r²SCAN predicts that substitutionally Se-doped InAlP2 (P-4m2, 6.25% of P sites, 1.4×10²¹ cm⁻³) (neutral dopants arranged periodically in an ordered alloy, fixed undoped r2SCAN cell, without spin-orbit interaction) (remark: the same calculation in HSE06 missed its lab check; the sampled k-points may miss some valleys) has an electron optical effective mass (undoped host, same electron concentration, jellium background) of 0.445 m0 and an unscreened plasma frequency of the undoped host with the same number of electrons in a jellium background of 2.05 eV.
TASK on r2SCAN+rVV10 geometries predicts that 2H-WSe2 (P63/mmc) with Cl on 6.25% of the Se sites (2.0×10²¹ cm⁻³) (bulk layered crystal, periodic array of neutral dopants, at the undoped r2SCAN+rVV10 lattice, no spin-orbit coupling) (remark: the same calculation in HSE06 missed its lab check; the sampled k-points may miss some valleys) has an electron optical effective mass (undoped host, same electron concentration, jellium background) of 0.636 m0 and an unscreened plasma frequency of the undoped host with the same number of electrons in a jellium background of 2.09 eV.
r²SCAN predicts that α-Ga2O3 (R-3c) with Ce on 1.56% of the Ga sites (6.5×10²⁰ cm⁻³) (periodic array of neutral dopants, at the undoped r2SCAN lattice, no spin-orbit coupling) (remark: the same calculation in HSE06 missed its lab check; dopant states pin the Fermi level, so the carrier count is an estimate) has an optical effective mass of the undoped host in the rigid-band approximation at the same electron concentration of 0.303 m0 and an unscreened plasma frequency ħω_p (rigid-band model of the undoped host, same electron density) of 0.858 eV.
LAK on r2SCAN geometries gives F-43m AlAs with [Cd_Al] = 1.4×10²¹ cm⁻³ (6.25% of Al sites) (non-SOC calculation, ordered array of neutral impurities, host at its undoped r2SCAN lattice constants) (remark: the same calculation in HSE06 missed its lab check) a hole optical mass from rigid-band filling of the pure host to the same carrier concentration of 0.593 m0 and an unscreened ħω_p (undoped host, rigid bands, same hole concentration) of 1.78 eV.
TASK on r2SCAN geometries gives F-43m BP with [S_P] = 1.3×10²¹ cm⁻³ (3.12% of P sites) (non-SOC calculation, ordered array of neutral impurities, host at its undoped r2SCAN lattice constants) (remark: the same calculation in HSE06 missed its lab check) an optical effective mass of the undoped host in the rigid-band approximation at the same electron concentration of 0.387 m0 and an unscreened plasma frequency ħω_p (rigid-band model of the undoped host, same electron density) of 2.19 eV.
TASK on r2SCAN geometries gives the P-4m2 phase of InAlP2 with zinc substituted for 6.25% of its aluminum atoms (6.8×10²⁰ dopants per cm³) (neutral dopants arranged periodically in an ordered alloy, fixed undoped r2SCAN cell, without spin-orbit interaction) (remark: the same calculation in HSE06 missed its lab check) an optical mass m_opt with the acceptors replaced by host atoms and jellium at the same hole count of 0.651 m0 and a bare plasma frequency ω_p of the pristine host at equal hole density in a uniform neutralising background of 1.20 eV.
TASK on r2SCAN geometries predicts that cubic BN (F-43m) with S on 3.12% of the N sites (2.7×10²¹ cm⁻³) (periodic array of neutral dopants, at the undoped r2SCAN lattice, no spin-orbit coupling) (remark: the same calculation in HSE06 missed its lab check) has an optical effective mass of the undoped host in the rigid-band approximation at the same electron concentration of 0.420 m0 and an unscreened plasma frequency ħω_p (rigid-band model of the undoped host, same electron density) of 2.95 eV.
HSE06 on r2SCAN+rVV10 geometries gives 2H-MoSe2 (P63/mmc) with a substitutional Cl_Se density of 6.7×10²⁰ cm⁻³ (2.08% of the Se sublattice) (bulk layered crystal, periodic neutral dopants, undoped r2SCAN+rVV10 lattice, site symmetry 3m, no SOC) (remark: this method missed its lab check; another form is close in energy, and other methods may prefer it; the sampled k-points may miss some valleys) an electron optical effective mass (undoped host, same electron concentration, jellium background) of 0.614 m0 and an unscreened plasma frequency of the undoped host with the same number of electrons in a jellium background of 1.23 eV.